Compound; Space group; Case; Theory; out-of-plane strain ε⊥ for the (001) orientation [%]
MoTiBa2O6; P4/mmm, No. 123; (001) plane strained biaxially by -1.5%; PBE; 1.228